Task: estimate the ωB97M-V//ωB97X-D3(BJ) result for the gas-phase dissociative electron attachment e⁻ + Cr(CO)4(CNMe) → Cr(CO)3(CNMe)⁻ + CO (CNMe: methyl isocyanide) (remark: not checked against measurements).
Answer: thermodynamic threshold (T = 0 K) 0.43 eV

Task: estimate the B2GP-PLYP-D3(BJ)//ωB97X-D3(BJ) result for the gas-phase dissociative ionization e⁻ + Zr(NMe2)2(OH) → Zr(NMe2)(OH) + NMe2⁺ (rearranged) + 2 e⁻ (remark: not checked against measurements; a ground state's spin is unsure).
Answer: thermodynamic threshold (T = 0 K) 9.83 eV

Q: What does CCSD(T)//ωB97X-D3(BJ) give for the gas-phase dissociative ionization e⁻ + CoCp(N2) → CoCp + N2⁺ + 2 e⁻ (remark: not checked against measurements; some of this molecule's thresholds have a large triples correction)?
A: The thermodynamic threshold (T = 0 K) is 16.63 eV.

Q: What does PBE0-D3(BJ)//ωB97X-D3(BJ) give for the gas-phase ion-pair formation e⁻ + GaCl2(hmds) → GaCl2⁻ + hmds⁺ (rearranged) + e⁻ (hmds: bis(trimethylsilyl)amido) (remark: not checked against measurements)?
A: The thermodynamic threshold (T = 0 K) is 6.46 eV.

Q: What does r2SCAN-D4//ωB97X-D3(BJ) give for the gas-phase ion-pair formation e⁻ + VCl3(OSiMe3) → VCl2(OSiMe3)⁺ + Cl⁻ + e⁻ (remark: not checked against measurements)?
A: The thermodynamic threshold (T = 0 K) is 7.75 eV.

Q: What does CCSD(T)//ωB97X-D3(BJ) give for the gas-phase dissociative ionization e⁻ + Nb(O)HEt2 → NbHEt2 + O⁺ + 2 e⁻ (remark: not checked against measurements; a large triples correction)?
A: The thermodynamic threshold (T = 0 K) is 21.45 eV.

Q: What does CCSD(T)//ωB97X-D3(BJ) give for the gas-phase ion-pair formation e⁻ + SiCl3(OAc) → SiCl3⁺ + OAc⁻ + e⁻ (remark: not checked against measurements)?
A: The thermodynamic threshold (T = 0 K) is 9.68 eV.

Task: estimate the CCSD(T)//ωB97X-D3(BJ) result for the gas-phase ion-pair formation e⁻ + AcOtBu → OtBu⁻ + CH3CO⁺ + e⁻ (parent molecule: tert-butyl acetate) (remark: not checked against measurements).
Answer: thermodynamic threshold (T = 0 K) 9.29 eV

Q: What does CCSD(T)//ωB97X-D3(BJ) give for the gas-phase dissociative ionization e⁻ + Zr(NMe2)(OH)3 → Zr(NMe2)(OH)2⁺ + OH + 2 e⁻ (remark: not checked against measurements)?
A: The thermodynamic threshold (T = 0 K) is 11.26 eV.

Q: What does B2GP-PLYP-D3(BJ)//ωB97X-D3(BJ) give for the gas-phase ion-pair formation e⁻ + AsMe2(NEtMe) → AsMe2⁻ + NEtMe⁺ (rearranged) + e⁻ (remark: not checked against measurements)?
A: The thermodynamic threshold (T = 0 K) is 6.98 eV.

Q: What does CCSD(T)//ωB97X-D3(BJ) give for the reaction Co(SiH₃)(CO)₃(g) + e⁻ → Co(SiH₃)(CO)₂⁺(g, rearranged) + CO(g) + 2e⁻ (remark: not checked against measurements; some of this molecule's thresholds have a large triples correction; spin-contaminated)?
A: The thermodynamic threshold (T = 0 K) is 9.14 eV.

Task: estimate the ωB97M-V//ωB97X-D3(BJ) result for the gas-phase dissociative electron attachment e⁻ + YEt2(NH2) → YEt(NH2) + C2H5⁻ (remark: not checked against measurements).
Answer: thermodynamic threshold (T = 0 K) 3.05 eV

Q: What does ωB97M-V//ωB97X-D3(BJ) give for the gas-phase dissociative ionization e⁻ + Si(NMe2)(OMe)3 → Si(OMe)3 + NMe2⁺ (rearranged) + 2 e⁻ (remark: not checked against measurements)?
A: The thermodynamic threshold (T = 0 K) is 10.21 eV.

Task: estimate the B2GP-PLYP-D3(BJ)//ωB97X-D3(BJ) result for the gas-phase dissociative electron attachment e⁻ + PtCl2(cod) → PtCl(cod) + Cl⁻ (cod: 1,5-cyclooctadiene) (remark: not checked against measurements).
Answer: thermodynamic threshold (T = 0 K) 0.20 eV

Q: What does r2SCAN-D4//ωB97X-D3(BJ) give for the gas-phase dissociative ionization e⁻ + SiH(NMe2) → SiH + NMe2⁺ (rearranged) + 2 e⁻ (remark: not checked against measurements)?
A: The thermodynamic threshold (T = 0 K) is 9.85 eV.

Task: estimate the CCSD(T)//ωB97X-D3(BJ) result for the Co(NO)(N₂)⁺ + CO + 2e⁻ channel in electron ionization of gas-phase Co(CO)(NO)(N₂) (remark: not checked against measurements; some of this molecule's thresholds have a large triples correction).
Answer: thermodynamic threshold (T = 0 K) 8.68 eV

Q: What does r2SCAN-D4//ωB97X-D3(BJ) give for the gas-phase dissociative ionization e⁻ + HfBr(NMe2)3 → HfBr(NMe2)2 + NMe2⁺ (rearranged) + 2 e⁻ (remark: not checked against measurements)?
A: The thermodynamic threshold (T = 0 K) is 9.98 eV.

Q: What does ωB97M-V//ωB97X-D3(BJ) give for the gas-phase dissociative ionization e⁻ + Fe(chd)(CO)3 → Fe(chd)(CO)2 + CO⁺ + 2 e⁻ (chd: 1,3-cyclohexadiene) (remark: not checked against measurements; the double hybrid and the other functionals disagree; a ground state's spin is unsure)?
A: The thermodynamic threshold (T = 0 K) is 15.96 eV.

Task: estimate the B2GP-PLYP-D3(BJ)//ωB97X-D3(BJ) result for the gas-phase dissociative ionization e⁻ + Co(CO)(NO)(thf) → Co(CO)(thf)⁺ + NO + 2 e⁻ (thf: tetrahydrofuran) (remark: not checked against measurements; the double hybrid and the other functionals disagree).
Answer: thermodynamic threshold (T = 0 K) 6.54 eV

Q: What does PBE0-D3(BJ)//ωB97X-D3(BJ) give for the gas-phase dissociative ionization e⁻ + WCl5(NHtBu) → WCl5⁺ + NHtBu + 2 e⁻ (remark: not checked against measurements)?
A: The thermodynamic threshold (T = 0 K) is 10.71 eV.

Task: estimate the B2GP-PLYP-D3(BJ)//ωB97X-D3(BJ) result for the gas-phase dissociative electron attachment e⁻ + Ti(NMe2)3(OSiH3) → Ti(NMe2)2(OSiH3)⁻ + NMe2 (remark: not checked against measurements; a ground state's spin is unsure).
Answer: thermodynamic threshold (T = 0 K) 3.42 eV

Task: estimate the PBE0-D3(BJ)//ωB97X-D3(BJ) result for the gas-phase dissociative electron attachment e⁻ + MgCp(NHtBu) → MgCp + NHtBu⁻ (remark: not checked against measurements).
Answer: thermodynamic threshold (T = 0 K) 2.50 eV

Q: What does PBE0-D3(BJ)//ωB97X-D3(BJ) give for the gas-phase ion-pair formation e⁻ + NbF4(NEtMe) → NbF3(NEtMe)⁺ + F⁻ + e⁻ (remark: not checked against measurements)?
A: The thermodynamic threshold (T = 0 K) is 8.71 eV.

Task: estimate the CCSD(T)//ωB97X-D3(BJ) result for the gas-phase ion-pair formation e⁻ + TaMeCl4 → TaCl4⁺ + CH3⁻ + e⁻ (remark: not checked against measurements).
Answer: thermodynamic threshold (T = 0 K) 9.42 eV